Crystal & Symmetry & Functional & Magnetization M [μ_B/atom] \\
\hline
SrAl2Si2O8 & P-4 & r2SCAN meta-GGA & 0.00 \\
NiSi₂S₅ & Pnma & r2SCAN+rVV10 & 0.00 \\